crystal	space group	system	functional	remark	electron work function [eV]	experiment
hcp Fe	P63/mmc	(0001) surface, 21.1 Å film	LDA	doubtful	5.25	Fe (α, Im-3m): work function 4.5 eV (thermionic)
Bi2Sb2Se3Te3	-	neutral selenium-on-antimony antisite defect (3-fold site) in a sheet, periodic cell with 20 atoms	LDA	doubtful	5.29	-